Computed values

| Formula | Space group | System | Method | Remark | Heat of formation [eV per atom] | experiment |
|---|---|---|---|---|---|---|
| Mg2 Pu1 | Fd-3m | - | PET-OMat-S (machine-learned potential) | - | 0.1 | - |
| Co2 Fe2 Pd3 | R3m | - | SOGGA | doubtful: it includes the strain energy of another functional's geometry | 0.1 | - |
| F6 In1 Tl1 | R-3 | - | hybrid DFT (HSE06) | - | -2.3 | - |
| Na2HgSnSSe3 | Cm | - | PET-OMAD-S (machine-learned potential) | - | -0.6 | - |
| As1 Cs1 P2 Zn4 | P4/mmm | - | MS0 | - | -0.3 | - |
| Br2 Cl4 Cs1 Mn1 Na1 | I-4m2 | - | DFT (PBEsol) | - | -1.3 | - |
| K3 Se4 Ta1 | I-42m | - | AM05 | doubtful: it includes the strain energy of another functional's geometry | -1.0 | - |
| Ca2 S3 Te2 Zn3 | R3m | - | DFT (PBEsol) | - | -1.0 | - |
| B20 cobalt monosilicide | P2$_{1}$3 | - | OFR2 | - | -0.6 | formation enthalpy = -100.4 kJ/mol (298 K) |
| As2 La1 Mg1 Ni2 | P-3m1 | - | PET-OMat-S (machine-learned potential) | - | -0.8 | - |
| O4 Sb1 Sn1 | I-4m2 | - | MACE-MPA-0 (machine-learned potential) | - | -1.6 | - |
| Co7 In1 | Fm-3m | - | rSCAN | doubtful: it includes the strain energy of another functional's geometry | 0.2 | - |
| Ag3HfH7 | Fmm2 | - | SevenNet-l3i5 (machine-learned potential) | doubtful: it relaxed to a cell whose proportions differ from the given one's by over 8% | 0.3 | - |
| Ag1 Co2 Cu1 | I-4m2 | - | DFT (r2SCAN) | - | 0.2 | - |
| Ge4 S1 Se2 Te1 | I-42m | - | PET-OMat-S (machine-learned potential) | doubtful: it relaxed to a cell whose proportions differ from the given one's by over 8% | 0.0 | - |
| Ca2 O8 Ru3 | C2/m | - | DFT (PBEsol) | - | -1.7 | - |
| S4 Se1 Te1 Zr3 | P3m1 | - | rev-vdW-DF2 | - | -1.5 | - |
| Sc4As2Se3 | C2/m | - | hybrid DFT (HSE06) | - | -1.6 | - |
| IrSnS4 | P2/m | - | DFT (LDA) | doubtful: it includes the strain energy of another functional's geometry | -0.5 | - |
| Mo3 S1 Se7 Ta1 | Pm | - | r²SCAN+rVV10 | doubtful: it includes the strain energy of another functional's geometry | -0.8 | - |
| Ir1 Sc3 Zn2 | I4/mmm | I4/mmm ordering, 67% unlike pairs | SCAN | doubtful: it includes the strain energy of another functional's geometry | -0.7 | - |
| Al2 Ir1 Ni3 Pt6 | P3m1 | - | DFT (r2SCAN) | - | -0.2 | - |
| FePdNi | I4mm | - | r²SCAN+rVV10 | doubtful: it includes the strain energy of another functional's geometry | -0.1 | - |
| Cs5AgAs2 | R-3m | - | WC | - | -0.5 | - |
| As4 Ca3 Zn2 | C2/m | - | WC | doubtful: it includes the strain energy of another functional's geometry | -0.9 | - |
| As2 Bi1 Sc3 | P6$_{3}$/mmc | - | MACE-MPA-0 (machine-learned potential) | - | -1.1 | - |
| Ba4 Mg1 Si4 Sr3 | Pm | - | DFT (PBEsol) | - | -0.4 | - |
| MnPtSeS3 | Cm | - | r²SCAN+rVV10 | doubtful: it includes the strain energy of another functional's geometry | -0.6 | - |
| Cd1 Cs4 Mg1 Sn2 | C2/m | - | SOGGA | - | -0.2 | - |
| Hf2V3Rh | R-3m | - | PET-OMAD-S (machine-learned potential) | - | -0.3 | - |
| C2 Cu1 Rb1 | P4$_{2}$/mmc | - | PBEsol+D3 | - | 0.4 | - |
| WZrSe4 | Cmm2 | - | PET-MAD-S 1.6 (machine-learned potential) | doubtful: it includes the strain energy of another functional's geometry | -0.9 | - |